Calculated properties

With RPBE//rev-vdW-DF2, we obtain for O–O bond cleavage (O₂* → 2 O*) on Rh(211) at a Cp precoverage of 1.7 per nm² (simulation cell of 1.78 nm² in the surface plane) (remark: the search may have missed a lower arrangement of the layer) a reverse activation barrier from the separately adsorbed products of 2.59 eV. Calculations on strontium-doped Hf₀.₅Zr₀.₅O₂, monoclinic P21/c polymorph, 6.25% cation-site substitution, 3.12% of O sites vacant as compensation (+2% biaxial strain relative to the polar phase's (001) plane, lowest-energy orientation for this phase, one Hf₁₅Zr₁₅Sr₂O₆₂ SQS cell) with r2SCAN+rVV10 yield an average dynamical charge of Sr, Born (transverse) of 2.68 e, an average dynamical charge of Hf, Born (transverse) of 5.13 e, an average dynamical charge of Zr, Born (transverse) of 5.19 e and an average dynamical charge of O, Born (transverse) of -2.58 e. With PBEsol, we obtain for one adsorbed Cr atom on the bare (101̄0) surface of GaN (remark: the same calculation in r2SCAN+rVV10 missed its lab check on metal adatoms; the adatom is metastable, as it's lower once it enters or rearranges the surface) an adatom adsorption energy, E_ads = E(slab+atom) − E(slab) − E(atom) of -2.296 eV. Calculations on the reaction Ir(hfac)(CO)2(g) + 5/2 O2(g) → Ir(s) + 5/2 CF2O(g) + 2 CO2(g) + 5/2 CO(g) + HF(g) (hfac: hexafluoroacetylacetonate) with RPBE//rev-vdW-DF2 (remark: this method missed its lab check, putting depositions too far uphill) yield a reaction energy (electronic) of -9.07 eV, a Δ_rG at 200 °C, p_i = 1 bar for every gas of -12.64 eV, a Δ_rG at 300 °C, p_i = 1 bar for every gas of -13.34 eV and a Δ_rG at 400 °C, p_i = 1 bar for every gas of -14.03 eV. With r2SCAN+rVV10, we obtain for the band of the Zn-O stretch of OH bonded to two Zn (one mode per cell) at the reacting site after the step O-AlCl2* + H2O → O-AlCl(OH)* + HCl (earlier: AlCl3 monomer binds at O-H and loses Cl as HCl) on a-InGaZnO₄ surface at a coverage of 6.9 OH/nm² (lateral cell size 1.2 nm²) (remark: one small patch, and a learned potential made the glass; the product may have lower forms) a d_avg of the bonds involved in the stretching mode of 2.015 angstrom. With LAK on r2SCAN geometries, we obtain for an O atom (bonded to 1 Ga and 3 Zn; 2.83 Å from the defect) at interstitial H (charge -1; as H on metal; nearest metals Zn at 1.6 Å, Zn at 1.7 Å, Ga at 3.3 Å, Zn at 3.4 Å and Zn at 3.5 Å) in amorphous GaZnO_x (Ga/Zn = 1/5) (remark: such values missed their lab check; a learned potential made the glass; usually not the lowest form at this charge; includes a lasting rearrangement of the glass) a ¹⁷O C_Q of -2.85 MHz. Calculations on the ligand transfer F* + SiHCl(CH3)2 → H* + SiFCl(CH3)2, which hands H to a top Ga atom (originally bonded to 3 F and 2 O) on fluorinated β-Ga₂O₃(010) with 11.6 F/nm² (lateral cell area of 1.37 nm²) with RPBE//r2SCAN+rVV10 (remark: not checked against measurements; the surface is metastable, as it has a lower form) yield a relative energy of the most stable bound configuration found, referenced to the separated reactants of -1.03 eV and an energy change from the most tightly bound state found to the separated products of -0.03 eV. With ωB97M-V/SMD//B3LYP-D4, we obtain for the first transition state in the aqueous cleavage of the Si-H bond of SiH2(CH3)-H (a cluster model of hydrogen-rich SiC or SiCO) by OH⁻ (3 further explicit waters, etchant at 1 mol/L, associative path; at this point: Si-O forms) a Si-H Wiberg bond order (bond to the leaving group) of 0.93, an IAO atomic charge at the Si centre of 0.82 e, an IAO-derived partial atomic charge on the H being displaced of -0.18 e and a Wiberg bond order (WBO) of the forming silicon–oxygen bond of 0.17.